Computed values

compound  case  method  average anion displacement relative to the cations [Å]  Z* of an anion averaged over its travel [e]
Si,Ce-codoped polar orthorhombic ZrO2 (Pca2₁) with 3.12% Si and 3.12% Ce on the cation sites  σ = 0, Zr30SiCeO64 SQS (one configuration), homogeneous P reversal through P4_2/nmc  r²SCAN+rVV10  0.442  -1.96
AlN (wurtzite, anion-site occupancy: C 2.08%, O 2.08%)  zero stress, Al48CN46O supercell, homogeneous polarization switching via the layered hexagonal phase  r²SCAN+rVV10  1.135  -2.97